a-InGaZnO4, random O atom, defect-free by r²SCAN with a full core hole (remark: such values missed their lab check; a learned potential made the glass) => onset of the O K-edge absorption (where the cross-section reaches 0.25 Mb, with 1 eV broadening, calibrated to ZnO's measured peak, mean over the 3 sites where it's bonded to 2 In and 2 Zn) 531.76 eV, onset of the O K-edge absorption (where the cross-section reaches 0.25 Mb, with 1 eV broadening, calibrated to ZnO's measured peak, mean over the 3 sites where it's bonded to 3 In and 1 Ga) 532.17 eV, onset of the O K-edge absorption (where the cross-section reaches 0.25 Mb, with 1 eV broadening, calibrated to ZnO's measured peak, mean over the 5 sites where it's bonded to 3 In and 1 Zn) 531.77 eV, onset of the O K-edge absorption (where the cross-section reaches 0.25 Mb, with 1 eV broadening, calibrated to ZnO's measured peak, mean over the 5 sites where it's bonded to 1 In and 2 Ga) 532.36 eV, onset of the O K-edge absorption (where the cross-section reaches 0.25 Mb, with 1 eV broadening, calibrated to ZnO's measured peak, mean over the 3 sites where it's bonded to 1 In, 2 Ga and 1 Zn) 532.73 eV, onset of the O K-edge absorption (where the cross-section reaches 0.25 Mb, with 1 eV broadening, calibrated to ZnO's measured peak, mean over the 11 sites where it's bonded to 1 In, 1 Ga and 1 Zn) 531.85 eV
further F atom added to Ir(111) with an existing F coverage of 7.8 atoms nm⁻², in-plane cell area 1.03 nm² by rev-vdW-DF2 => shortest bond from adsorbate F to surface Ir 1.93 Å